Ag2CaO4 (I4_1/a), antisite Ag on the Ca sublattice
functional: HSE06 hybrid DFT
trap level E_t − E_v (2+/+): 0.16 eV
trap depth E_c − E_t (2+/+): 2.32 eV
trap level E_t − E_v (+/0): 0.76 eV
trap depth E_c − E_t (+/0): 1.72 eV
trap level E_t − E_v (0/-): 1.88 eV
trap depth E_c − E_t (0/-): 0.60 eV

Al8ZnNi6 (R-3), (11-26) surface, outermost layer Al8ZnNi6, subsurface Al8ZnNi6
functional: r2SCAN meta-GGA
scalar surface stress ½ Tr f (positive if tensile): 1.0 N/m